{"formula": "Sr2LuFeO6", "sg": "Fm-3m", "case": "+2% biaxial strain in the (001) plane", "xc": "MACE-MPA-0 (machine-learned potential)", "remark": "not the ground state", "E_strain [meV/atom]": 7.532, "average in-plane stress (σxx + σyy)/2 (tensile > 0) [GPa]": 4.404}
{"formula": "Mg6GeO8", "sg": "Fm-3m", "case": "+0.8% biaxial strain in the (001) plane", "xc": "rigid-ion Morse (force field)", "E_strain [meV/atom]": 1.021, "average in-plane stress (σxx + σyy)/2 (tensile > 0) [GPa]": 1.978}
{"formula": "AuVF6", "sg": "R-3", "case": "+3% uniaxial strain along [0001]", "xc": "PBEsol+U", "calculated band gap Eg [eV]": 0.79}
{"formula": "TiTaCo2Al4", "sg": "Pmm2", "xc": "DFT-r2SCAN", "lattice parameter a [angstrom]": 2.887, "lattice constant b [angstrom]": 4.320, "cell length c [angstrom]": 8.969, "theoretical density [g/cc]": 6.748, "⟨dNN⟩ [angstrom]": 2.502, "d_min(Al–first shell) [angstrom]": 2.417}
{"formula": "PbSeS", "sg": "P2/m", "xc": "DFT-r2SCAN", "lattice parameter a [angstrom]": 5.546, "lattice constant b [angstrom]": 4.479, "cell length c [angstrom]": 7.241, "theoretical density [g/cc]": 5.892, "⟨dNN⟩ [angstrom]": 2.486, "cell angle beta (conventional cell) [degrees]": 94.16}
{"formula": "VMnCoNi", "sg": "Pmmm", "xc": "DFT-PBEsol", "remark": "doubtful", "minimum optical phonon frequency ω_min at the Γ point (imaginary modes negative) [cm-1]": 200.3}
{"formula": "BaPtO3", "sg": "P63/mmc", "xc": "TPSS", "remark": "doubtful", "hole effective mass (harmonic mean over directions) [mₑ]": 2.045}
{"formula": "LuBiO2", "sg": "R-3m", "case": "-0.75% uniaxial strain along [0001]", "xc": "rMS-RPBEl", "electronic DOS in a window of about ±0.2 eV centered on the Fermi energy [states/eV per atom]": 0.123}
{"formula": "ordered Sn0.5Ge0.5Pb2", "sg": "Cm", "xc": "MS1", "remark": "doubtful: it includes the strain energy of another functional's geometry", "heat of formation [eV atom⁻¹]": 0.17}
{"formula": "AgSnBi2Te4", "sg": "P2/m", "case": "at 2 GPa", "xc": "DFT-PBEsol", "V/N [Å³ per atom]": 28.8}
{"formula": "RuRh3Co2", "sg": "P3m1", "xc": "DFT-r2SCAN", "calculated band gap Eg [eV]": 0.00}
{"formula": "Ge7Si6C", "sg": "R3m", "case": "at 12 GPa", "xc": "DFT-r2SCAN", "electronic DOS in a window of about ±0.4 eV centered on the Fermi energy [states/eV per atom]": 0.069}
{"formula": "BaSr2Hg4", "sg": "Immm", "xc": "DFT-HSE06", "V/N [Å³ per atom]": 33.9}
{"formula": "MnSn2", "sg": "I4/mcm", "case": "+2.4% biaxial strain in the (110) plane, other dimensions held", "xc": "optB88-vdW", "magnetic moment per atom [Bohr magnetons per atom]": 0.91}
{"formula": "Ta4AuC2As", "sg": "P-6m2", "case": "+1.6% biaxial strain in the (0001) plane", "xc": "r2SCAN+rVV10", "remark": "doubtful: the average over energy may be far from the value at the Fermi level itself, and can even change the other way", "electronic DOS in a window of about ±0.2 eV centered on the Fermi energy [states/eV per atom]": 0.290}
{"formula": "NbVN2", "sg": "Fdd2", "xc": "PET-OMat-S (machine-learned potential)", "aggregate shear-wave velocity VS [km/s]": 5.530, "Debye temperature ΘD from the average sound velocity [K]": 847.5}